First-principles data

| Compound | Space group | Method | N(E) within ~0.4 eV of EF [states/eV per atom] |
|---|---|---|---|
| Hf2Ti2AlN3 | P-3m1 | PW91 | 0.288 |
| HfZr₂N₃ (hafnium zirconium nitride) | P2/m | WC | 0.306 |